Calculated properties

alpha-cristobalite SiO2 (101) surface carrying 4.9 × 10¹⁴ single silanols/cm², band of the bend of OH bonded to Hf and In (one mode per cell) at the reacting site after the step Hf-O-H* + InMe3 → Hf-O-InMe2* + CH4 (earlier: HfCl4 binds at O-H and loses Cl as HCl, then H2O replaces the grafted group's Cl with OH, releasing HCl (three times)), A_cell = 1.6 nm² by PBEsol (remark: not checked against measurements; noisy force constants; the product may have lower forms; rough, from few k-points) → IR intensity per cell summed over both in-plane directions 26 km/mol
Si(111), with one OH on each top Si atom, band of the Si-O stretch of OH bonded to Si (4 modes per cell) at the reacting site after the step O-H* + SiMe3(NMe2) → O-SiMe3* + HNMe2, 1.2 nm² cell by PBEsol (remark: not checked against measurements; an idealized termination; the product may have lower forms) → IR band intensity per simulation cell (electric field along the surface normal) 59 km/mol